low-density a-InGaZnO4 (ρ = 5.53 g/cm³), In atom (bonded to 6 O; 2.59 Å from the defect) at an O vacancy (charge +2; the missing O was bonded to 2 In, 1 Ga and 1 Zn; nearest metals Zn at 2.2 Å, In at 2.5 Å, In at 2.6 Å, Ga at 3.0 Å and Ga at 3.3 Å)
functional: HSE06 on r2SCAN geometries
remark: such values missed their lab check, which had only other elements; a learned potential made the glass; includes a lasting rearrangement of the glass
¹¹⁵In quadrupolar coupling constant C_Q: -268 MHz